DFT results

Formula & Symmetry & System & Functional & Remark & γ$_{surf}$ [J/m^2] & experimental value \\
\hline
SrCaRhGa & R3m & (11-20) slab, 4.3-Å-thick slab & r2SCAN & - & 0.67 & - \\
TiCu$_4$ & I4/m & (100) slab, 5.8-Å-thick slab & LDA & doubtful: it includes the strain energy of another functional's geometry & 2.49 & - \\
Zr4Co & Ibam & (110) surface, 10.9 Å film & r2SCAN & - & 1.31 & - \\
Pb2AuI7 & P-1 & (100) surface, 4.3 Å film & HSE06 & - & 0.04 & - \\
HfTaSi$_2$C$_4$ & P3m1 & (11-20) slab, 6.5-Å-thick slab & r2SCAN & - & 1.76 & - \\
In$_5$As$_2$Sb$_3$ & C2/m & (110) slab, 7.8-Å-thick slab & HSE06 & doubtful: it includes the strain energy of another functional's geometry & 0.24 & - \\
platinum monoboride (PtB) & P-3m1 & (11-20) slab, 6.1-Å-thick slab & PBEsol & - & 2.02 & - \\
cadmium(II) oxide (CdO) & P6$_3$/mmc & (0001) slab, 7.1-Å-thick slab & LDA & - & 0.67 & CdO (Fm-3m): mean surface energy = 0.5 J/m² (rough surface enthalpy from heat of dissolution of powder, heat of solution calorimetry) \\
TaRh$_6$Pt$_5$ & Cmmm & (010) slab, 17.4-Å-thick slab & PBEsol & - & 2.38 & - \\
Nb$_2$VC$_2$ & C2/m & (001) slab, 11.0-Å-thick slab & PBEsol & - & 2.87 & - \\
NiSi2 & Fm-3m & (311) surface, 14.6 Å film & MACE-MPA-0 (machine-learned potential) & - & 1.36 & - \\
Co2PdNi6 & C2/m & (001) surface, 7.1 Å film & HSE06 & doubtful: it includes the strain energy of another functional's geometry & 2.10 & - \\
Ti$_3$Ta$_2$Ru$_4$Co & P4mm & (110) slab, 8.6-Å-thick slab & LDA & doubtful: it includes the strain energy of another functional's geometry & 2.77 & - \\
DyNiSi$_2$ & Cmcm & (001) slab, 3.9-Å-thick slab & MACE-MPA-0 (machine-learned potential) & not the ground state & 1.40 & - \\
NiAu5 & C2/m & (100) surface, 13.1 Å film & EAM (force field) & - & 1.13 & - \\
cobalt monosilicide (CoSi) & Pnma & (100) slab, 10.6-Å-thick slab & PBEsol+SOC & doubtful: it includes the strain energy of another functional's geometry & 3.21 & - \\